Simulation summary

HSE06 on r²SCAN geometries run on amorphous InGaZnO4 of low density (5.24 g/cm³), O atom (bonded to 2 In and 1 Ga at 1.83 to 2.13 Å) (the higher in coupling of 2 such), defect-free, quenched sample 1 (remark: such values missed their lab check; a learned potential made the glass) finished: NQCC C_Q for ¹⁷O = 5.02 MHz